DFT results

r²SCAN gives Tl₅Pu₄Li in No. 123 a DOS at EF with SOC of 0.92 per eV per atom.

r2SCAN+rVV10 gives SnBa₄I₄ in No. 12 a mh* (∥ b) of 0.41 m0, a hole effective mass at 11° from the normal to the bc plane of 13 m0 and a mh* (11° from c) of 19 m0.

r²SCAN predicts that Bi₂Ni₃S₂ in No. 166 has a ΔEf of -0.26 eV/atom.

r²SCAN gives the 193Ir Mössbauer spectrum of AlIr₂Co₂Ti₂Mg in No. 115 a δIS (Ir, rel. to Ir metal) of 1.40 mm/s.

r2SCAN+rVV10 gives PuNaTeSe in No. 160 a mean Bader basin volume V_Bader of Na of 9.9 Å^3, a mean Bader basin volume V_Bader of Pu of 22.4 Å^3, a mean Bader basin volume V_Bader of Te of 46.1 Å^3 and a mean Bader basin volume V_Bader of Se of 38.6 Å^3.

r²SCAN gives Ga₄ZnAg₅ in No. 12 a maximum ρλ over the transport axes of 14.2 ×10⁻¹⁶ Ω m².

r2SCAN+U gives AgNiTc2O8 in C2/m a mean Bader basin volume V_Bader of Ag of 17.8 Å^3, a mean Bader basin volume V_Bader of Ni of 8.7 Å^3, a mean Bader basin volume V_Bader of Tc of 11.7 Å^3 and a mean Bader basin volume V_Bader of O of 15.3 Å^3.

r²SCAN gives CuIr₂Zr in No. 123 a C11 of 345 GPa, a C12 of 166 GPa, a C13 of 189 GPa, a C33 of 334 GPa, a C44 of 115 GPa and a C66 of 136 GPa.